Calculated properties

Calculations on InGaPAs (I212121) (-1.5% uniaxial strain along [010]) with DFT (LDA) (remark: doubtful: the gap is so narrow that the bands may be inverted) yield a hole effective mass m_h* harmonically averaged over directions of 0.052 m_0.
With DFT (LDA), we obtain for CdSn3O4 (P4mm, tetragonal) a hole effective mass m_h* harmonically averaged over directions of 0.950 m_0.
With DFT-PBE, we obtain for PbRbI2Br (P4/mmm, tetragonal) a hole effective mass m_h* harmonically averaged over directions of 0.160 m_0.
With DFT-PBE, we obtain for Sn3N4 (I-43d) (remark: doubtful: the gap is so narrow that the bands may be inverted) a hole effective mass m_h* harmonically averaged over directions of 1.925 m_0.
Calculations on PbHfO3 (Cm) with DFT-PBE yield a hole effective mass m_h* harmonically averaged over directions of 0.859 m_0.
Calculations on AuPSSe (R3m, rhombohedral) (at a pressure of 3 GPa) with revPBE (remark: doubtful: the gap is so narrow that the bands may be inverted) yield a hole effective mass m_h* harmonically averaged over directions of 0.487 m_0.
Calculations on Hf2LaKO6 (P4/mmm, tetragonal) with SCAN (remark: doubtful) yield a hole effective mass m_h* harmonically averaged over directions of 1.579 m_0.
Calculations on Bi3As5O12 (P1) with PBEsol+D3 (remark: doubtful) yield a hole effective mass m_h* harmonically averaged over directions of 3.797 m_0.
With DFT-PBEsol, we obtain for TiCe2O6 (P-3m1, trigonal) (using the Ce2ZrO6 cell parameters) a hole effective mass m_h* harmonically averaged over directions of 1.129 m_0.
With DFT (r2SCAN), we obtain for K3Li3Bi2 (P-6m2) a hole effective mass m_h* harmonically averaged over directions of 0.319 m_0.
With r²SCAN+D3(BJ), we obtain for ordered WS0.25Se1.5Te0.25 (Cm, monoclinic) ((100) biaxial strain, ε_∥ = -2.25%, ε_⊥ = 0) a hole effective mass m_h* harmonically averaged over directions of 1.036 m_0, a strain energy of 16.71 meV per atom and an average of the two in-plane principal stresses (tension taken as positive) of -5.889 GPa.
Calculations on Zn5MgTe6 (Pmm2, orthorhombic) with DFT-PBE (remark: doubtful: the cell isn't fully relaxed) yield a hole effective mass m_h* harmonically averaged over directions of 0.184 m_0.
With DFT-PBE, we obtain for Al3P2As (Pmm2, orthorhombic) a hole effective mass m_h* harmonically averaged over directions of 0.422 m_0.
Calculations on ZnCd2F6 (Immm, orthorhombic) (at a pressure of 6 GPa) with GLLB-SC (remark: doubtful) yield a hole effective mass m_h* harmonically averaged over directions of 3.243 m_0.
Calculations on Ti2PbSrO6 (I-42m, tetragonal) with DFT-PBEsol (remark: doubtful) yield a hole effective mass m_h* harmonically averaged over directions of 1.036 m_0.
With DFT-PBEsol, we obtain for Ga5YN6 (P-3m1, trigonal) (remark: doubtful) a hole effective mass m_h* harmonically averaged over directions of 0.986 m_0.